Calculated properties

Q: What does DFT (PBEsol) give for the (11-20) surface plane of YAuSi (P-6m2) (6.4-Å-thick slab)?
A: The surface formation energy is 1.61 J/m2.

Q: What does HSE06 hybrid DFT give for Ba6Pt2Au (P-31m) (remark: doubtful: it includes the strain energy of another functional's geometry)?
A: The enthalpy of formation is -0.65 eV atom⁻¹.

Q: What does HSE12s give for WTi2VC4 (R3m)?
A: The calculated electronic band gap is 0.00 eV.

Q: What does r2SCAN meta-GGA give for the (100) surface plane of Y2IrNiAl (Imm2) (6.2-Å-thick slab)?
A: The mean distance to the closest neighbouring atom is 2.580 angstrom, the slab thickness d between the centres of the outermost atoms is 4.229 angstrom and the closest atom–atom distance is 2.411 angstrom.

Task: estimate the r²SCAN+rVV10 result for neutral palladium on the niobium site in NbCr2Pd9 (P4/mmm) (48 atoms/cell).
Answer: density of states within about 0.4 eV of the Fermi energy 0.966 states/eV per atom, spin polarisation near the Fermi level 37.27 %, total spin moment m_s of the cell 25.38 μ_B and largest atomic spin magnetic moment 3.496 μ_B

Q: What does r2SCAN meta-GGA give for substitutional beryllium on the magnesium site in Mg2CdS2Se (Cmc21) (substituted fraction x = 1/12)?
A: The calculated widest band gap in the vicinity of the Fermi level is 2.912 eV and the calculated HOMO-LUMO gap is 2.912 eV.

Task: estimate the r2SCAN meta-GGA result for a neutral copper interstitial defect in CdHgS2 (I-42d) (32 atoms/cell).
Answer: maximum host-atom displacement 1.128 angstrom

Q: What does r²SCAN+rVV10 give for W2Mo2STe7 (Cm)?
A: The volume per atom is 24.9 A^3/atom.

Task: estimate the PET-OMat-S (machine-learned potential) result for CsK3Mg2Pb2 (Pm).
Answer: enthalpy of formation -0.13 eV atom⁻¹

Task: estimate the DFT (PBEsol) result for the (010) surface plane of RbTlCdSe2 (C2/m) (8.8-Å-thick slab).
Answer: surface formation energy 0.29 J/m2

Task: estimate the r²SCAN+rVV10 result for the (110) surface plane of Sc3ZnAl2 (P4/mmm) (7.0-Å-thick slab) (remark: doubtful: the cells may differ in a second way, such as a distortion that only some of them made, so their differences needn't come from the stated change).
Answer: surface formation energy 1.59 J/m2

Q: What does HSEsol give for the (100) surface plane of LaRuNAs (P4/nmm) (6.1-Å-thick slab)?
A: The density of states within about 0.2 eV of the Fermi energy is 0.311 states/eV per atom.

Task: estimate the r2SCAN meta-GGA result for substitutional silver on the cadmium site (site 1 of 3) in Mg2Cd3ZnS6 (P3m1) (substituted fraction x = 1/12).
Answer: a 4.036 angstrom, lattice constant c 19.91 angstrom, avg. dopant–NN distance (4 neighbors) 2.509 angstrom and relative change in volume per atom -0.397 %

Q: What does PET-OMat-S (machine-learned potential) give for Co2Pd3Ni4 (C2/m)?
A: The G_H is 73.87 GPa, the Hill-averaged Young's modulus is 194.8 GPa, the Poisson's ratio (Hill) is 0.318, the polycrystalline longitudinal sound velocity is 5.269 km s⁻¹, the transverse wave speed c_T in a polycrystalline solid is 2.721 km s⁻¹ and the Debye temperature Θ_D from the average sound velocity is 391.6 K.

Q: What does r²SCAN+SOC give for Pb substituting for Sn (site 4 of 4) in Ag9Cu3Sn4 (Pm) (1 in 8) (remark: doubtful: it includes the strain energy of another functional's geometry)?
A: The energy of substitution is 0.31 eV.

Task: estimate the r2SCAN meta-GGA result for a neutral iridium-site vacancy (site 4 of 4) in Nb2CrIr9 (P4/mmm) (48 atoms/cell).
Answer: avg. 1NN radial relaxation around the defect (+ outward, − inward) -0.023 angstrom and maximum host-atom displacement 0.075 angstrom

Q: What does HSE06 hybrid DFT give for the (110) surface of FePt2Zn (P4/mmm) (5.9 Å film)?
A: The calculated electronic band gap is 0.00 eV.

Q: What does DSH give for substitutional ruthenium on the gallium site in chalcopyrite CuGaTe2 (substituted fraction x = 1/10) (remark: doubtful: the run may have ended in a false, metastable or unconverged electronic or spin state)?
A: The calculated widest band gap in the vicinity of the Fermi level is 0.404 eV and the calculated HOMO-LUMO gap is 0.000 eV.
As measured, CuGaTe2 (I-42d) has a band gap of 1.24 eV (300 K, p-type).

Q: What does DFT (PBEsol) give for Nb2Mo3WCr2N4 (I4mm)?
A: The enthalpy of formation is -0.60 eV atom⁻¹.

Task: estimate the r²SCAN+SOC result for the (11-20) surface of BaRhCu2 (R-3m) (6.4 Å film).
Answer: calculated electronic band gap 0.00 eV

Q: What does DFT (PBEsol) give for the (11-20) surface of CoO (P63mc) (8.6 Å film) (remark: not the ground state)?
A: The net magnetization is 0.83 Bohr magnetons per atom.

Q: What does HSE06 hybrid DFT give for Cd substituting for Mn in Ca2MnSbO6 (P21/m) (1 in 4) (remark: not the ground state; doubtful: the cell isn't fully relaxed)?
A: The calculated widest band gap in the vicinity of the Fermi level is 0.587 eV, the calculated HOMO-LUMO gap is 0.000 eV, the total spin moment m_s of the cell is 11 μ_B and the largest atomic spin magnetic moment is 3.628 μ_B.

Q: What does r²SCAN+D3(BJ) give for substitutional cadmium on the indium site in InGa5S6 (P3m1) (substituted fraction x = 1/4)?
A: The total spin moment m_s of the cell is 1 μ_B and the largest atomic spin magnetic moment is 0.078 μ_B.

Q: What does HSE06 hybrid DFT give for substitutional zinc on the platinum site (site 1 of 5) in Pt7Ag5 (Pmm2) (substituted fraction x = 1/21)?
A: The density of states within about 0.4 eV of the Fermi energy is 0.444 states/eV per atom.